Calculated properties

formula, symmetry, case, method, remark, result
cubic hafnium vanadate, "Pa-3, #205", "germanium-on-vanadium substitution (Ge_{V}), 1 out of 8", DFT (r2SCAN), doubtful: two programs disagree under PBEsol, substitutional energy 5.51 eV
Ru5Ni2Al7, P4/mmm, "Co substituting for Ru (next to 8 Al, 2 Ni and 4 Ru), 20% Co", DFT-LDA, -, average DOS within approximately ±0.4 eV of the Fermi level 0.596 states/eV per atom; total magnetization of the cell 0.000 μB; largest local spin magnetic moment μ_spin 0.000 μB
Ca1 Cd1 H1 P1, "P63mc, #186", "scandium-on-calcium substitution (Sc_{Ca}), 1 out of 8", optB88-vdW, doubtful: it includes the strain energy of another functional's geometry, substitutional energy 1.39 eV
YSc3Zn8, P3m1, "neutral Y-on-Zn antisite (site 4 of 4), 36-atom cell", r²SCAN+SOC, -, average DOS within approximately ±0.4 eV of the Fermi level 0.719 states/eV per atom
Ge6 Se5 Sn1 Te2, "Imm2, #44", -, MS-B86bl, doubtful: it includes the strain energy of another functional's geometry, heat of formation -0.12 eV/atom
ordered InP0.25As0.25Sb0.5, "I-42m, #121", "neutral arsenic self-interstitial (As_{i}), pure-element reservoirs, 32-atom supercell", PET-OMat-S+D3(BJ) (machine-learned potential), -, E_form 1.94 eV
Ti4Ru5Si, P4/mmm, -, hybrid DFT (HSE06), doubtful: it includes the strain energy of another functional's geometry, heat of formation -1.00 eV/atom
Ge2 Nb1 Sc2 Ti1, "P-4m2, #115", "tantalum-on-scandium substitution (Ta_{Sc}), 1 out of 8", hybrid DFT (HSE06), doubtful: it includes the strain energy of another functional's geometry, substitutional energy 1.19 eV
ordered Ca2AsBr0.25Cl0.25I0.5, "P2/m, #10", -, hybrid DFT (HSE06), -, atomic volume 29.6 Å³/atom
ordered ZnGeAs0.5Sb1.5, "C2, #5", -, PET-OMat-S (machine-learned potential), -, heat of formation -0.03 eV/atom
As1 Sr1 (100) surface, "Immm, #71", 13.7 Å thick, r²SCAN+D3(BJ), -, ionization potential 2.85 eV
Ag1 Ca2 Ga1 Se4, "I-42m, #121", -, DFT (r2SCAN), -, heat of formation -1.24 eV/atom
Ir1 Pt1 Rh2 (110) surface, "P4/mmm, #123", 3.8 Å thick, HSEsol+SOC, -, calculated band gap 0.00 eV
Au1 Ca2 Pt1 (110) surface, "P4/mmm, #123", 12.4 Å thick, optB88-vdW, doubtful: it includes the strain energy of another functional's geometry, surface energy σ 0.90 J/m^2
Ag2 Nb1 Pd5, "I4/mmm, #139", "platinum-on-palladium substitution (Pt_{Pd}) (next to 4 Ag, 2 Nb and 6 Pd), 1 out of 20", DFT (r2SCAN), -, substitutional energy -0.23 eV
Mg3 Sr4 Zn2, -, "(110) thin film, ~8 Å thick, indexed on the ordered crystal's axes, outermost Zn replaced by Cd", DFT (PBEsol), -, average nearest-neighbor distance 3.084 Å; thickness d from the bottommost to the topmost atom 7.885 Å; first-neighbor distance from a substitutional site to the film's host atoms 2.892 Å